Simulation summary

Al2Mn3Ge (Cmmm) | r²SCAN | energy of the cheapest swap of two unlike atoms 0.08 eV